Calculated properties

| Crystal | System | Method | Remark | Bonded Al–O distance [Å] | Bonded Al–C distance [Å] | d_min(Al_ads–O_surf) [Å] | Distance from Al to the farthest surface O atom bonded to it [Å] | Height h above the top non-H atom of the adsorbate-free slab [Å] |
|---|---|---|---|---|---|---|---|---|
| amorphous Ta2O5 with a surface OH density of 4.7 nm⁻² | Al atom (in C4H10AlO; bonded to O and C, and to 2 O of the surface) of the adsorbed product of the step O-H* + AlMe2(OiPr) → O-AlMe(OiPr)* + CH4, coverage 0.79 per nm² | r²SCAN+rVV10 | one small patch, and a learned potential made the glass; the surface is metastable, as it has a lower form; the product may have lower forms | 1.74 | 1.94 | 1.82 | 1.84 | -0.1 |